Computed values

Formula  Case  Theory  Remark  log₁₀ of the forward rate constant kf (s⁻¹) at 200 °C  log₁₀ of the forward rate constant kf (s⁻¹) at 300 °C  log₁₀ of the forward rate constant kf (s⁻¹) at 400 °C  log10 of the reverse rate constant in s⁻¹ at 300 °C, per site at unit coverages
the reaction HCOOH* → CHOH* + O* on Ir(111) precovered with 2.9 CH2CHCH2 per nm²  1.03 nm² cell  harmonic transition-state theory on optB88-vdW//rev-vdW-DF2  the same calculation in rev-vdW-DF2 missed its lab check on clean surfaces' barriers  1.3  3.1  4.4  6.2